With r²SCAN+rVV10, we obtain for amorphous ZnO-SnO2-Ga2O3 (molar ratio 55.2:40.6:4.2) (remark: a learned potential made the glass; this method failed its lab check; its conductivities tend to be low) a kAF (T = 300 K) of 0.830 W/mK and a thermal diffusivity α at 300 K of 0.315 mm²/s.

With r²SCAN+rVV10, we obtain for amorphous Al2O3-Y2O3-HfO2 (molar ratio 53:17.9:29.1) (remark: a learned potential made the glass; this method failed its lab check; its conductivities tend to be low) a kAF (T = 300 K) of 0.992 W/mK and a thermal diffusivity α at 300 K of 0.407 mm²/s.

Calculations on amorphous Si50Li23Al15Sr12 oxide with r²SCAN+rVV10 (remark: a learned potential made the glass; this method failed its lab check; its conductivities tend to be low) yield a kAF (T = 300 K) of 0.882 W/mK and a thermal diffusivity α at 300 K of 0.433 mm²/s.

With r²SCAN+rVV10, we obtain for amorphous Hf56Ta34Ba10 oxide (remark: a learned potential made the glass; this method failed its lab check; its conductivities tend to be low) a kAF (T = 300 K) of 0.728 W/mK and a thermal diffusivity α at 300 K of 0.308 mm²/s.

With r²SCAN+rVV10, we obtain for amorphous Ge46Se37Si17 (remark: a learned potential made the glass; this method failed its lab check; its conductivities tend to be low) a kAF (T = 300 K) of 0.233 W/mK and a thermal diffusivity α at 300 K of 0.155 mm²/s.

With r²SCAN+rVV10, we obtain for amorphous Ga2O3-ZnO (molar ratio 44.9:55.1) (remark: a learned potential made the glass; this method failed its lab check; its conductivities tend to be low) a kAF (T = 300 K) of 0.799 W/mK and a thermal diffusivity α at 300 K of 0.310 mm²/s.

Calculations on amorphous Al2O3-TiO2-HfO2 (molar ratio 41.8:41.1:17) with r²SCAN+rVV10 (remark: a learned potential made the glass; this method failed its lab check; its conductivities tend to be low) yield a kAF (T = 300 K) of 1.21 W/mK and a thermal diffusivity α at 300 K of 0.475 mm²/s.

With r²SCAN+rVV10, we obtain for amorphous Sb33As29S38 (remark: a learned potential made the glass; this method failed its lab check; its conductivities tend to be low) a kAF (T = 300 K) of 0.163 W/mK and a thermal diffusivity α at 300 K of 0.116 mm²/s.

Calculations on amorphous Sn55Ga29Al16 oxide with r²SCAN+rVV10 (remark: a learned potential made the glass; this method failed its lab check; its conductivities tend to be low) yield a kAF (T = 300 K) of 0.830 W/mK and a thermal diffusivity α at 300 K of 0.333 mm²/s.

With r²SCAN+rVV10, we obtain for amorphous Si0.06B0.6H0.34 (mass density 1.976 g cm⁻³) (remark: a learned potential made the glass; this method failed its lab check; its conductivities tend to be low) a kAF (T = 300 K) of 0.769 W/mK and a thermal diffusivity α at 300 K of 0.330 mm²/s.

With r²SCAN+rVV10, we obtain for amorphous HfO2-Al2O3-SiO2-Y2O3 (molar ratio 40.8:19.7:27.6:11.8) (remark: a learned potential made the glass; this method failed its lab check; its conductivities tend to be low) a kAF (T = 300 K) of 0.792 W/mK and a thermal diffusivity α at 300 K of 0.344 mm²/s.

Calculations on amorphous C81H19 at 2.819 g/cm³ with r²SCAN+rVV10 (remark: a learned potential made the glass; the glass is under strong stress; this method failed its lab check; its conductivities tend to be low) yield a kAF (T = 300 K) of 1.97 W/mK and a thermal diffusivity α at 300 K of 1.00 mm²/s.